Simulation summary

According to vdW-DF-cx, Hf2TaNb2C5 in C2/m has a mean density of states in a window of roughly ±0.2 eV centred on EF of 0.318 states/eV per atom.